Calculated properties

Calculations on a Si dangling bond (backed by three Si, a centre of the Pb family) near the interface of interface between SiO₂ and Si(110) (0.9 Å into the Si from interface 1, total charge 0, reaction: Si• + NH3 → Si-NH2 + H) with LC-ωPBE (remark: one path at one site in one model; the released atom ends up bonded, not free; an end point may not be fully relaxed; more than one step, with one saddle converged; not checked against measurements) yield a transition-state energy relative to the isolated neutral dangling bond and gas-phase NH₃ of 1.34 eV.
With LC-ωPBE, we obtain for a Si dangling bond back-bonded to two O atoms and one Si atom near the SiO₂/Si₀.₇₅Ge₀.₂₅(110) interface (Si₀.₇₅Ge₀.₂₅ strained to Si) (1.4 Å into the amorphous SiO2 from interface 1, total charge 0, reaction: Si• + NH3 → Si-NH2 + H) (remark: one path at one site in one model; the released atom ends up bonded, not free; an end point may not be fully relaxed; more than one step, with one saddle converged; not checked against measurements) a transition-state energy relative to the isolated neutral dangling bond and gas-phase NH₃ of 0.63 eV.
With HSE06, we obtain for a Si dangling bond (three O back bonds) near the interface of SiO₂ with the polar faces of 4H-SiC (4.6 Å into the amorphous SiO2 from interface 1, the Si face, (0001), of 4H-SiC against SiO2, total charge 0, reaction: Si• + NH3 → Si-NH2 + H) (remark: one path at one site in one model; the bonds that change differ from those named; not checked against measurements) a transition-state energy relative to the isolated neutral dangling bond and gas-phase NH₃ of 0.63 eV and a final-state energy relative to the isolated neutral dangling bond and gas-phase NH₃ of 0.07 eV.